DFT results

LaYPd4Al2 intermetallic in P-6m2 was studied in WC, where its near-Fermi-level density of states (DOS, window half-width ≈ 0.4 eV) equals 0.550 states/eV per atom.
Within HSE06, Ag2AsS3 in Cm is found to have a near-Fermi-level density of states (DOS, window half-width ≈ 0.4 eV) of 0.089 states/eV per atom.
Within r2SCAN, B incorporated on the C sublattice (site 6 of 8) in Si3C4 in Imm2 (doped with 6.25% boron) is found to have a near-Fermi-level density of states (DOS, window half-width ≈ 0.4 eV) of 0.034 states/eV per atom.
A neutral Cu self-interstitial in calcium copper nitride (Ca2CuN2) in I4/mmm (simulation box of 25 atoms) was studied in r2SCAN, where its near-Fermi-level density of states (DOS, window half-width ≈ 0.4 eV) equals 0.549 states/eV per atom.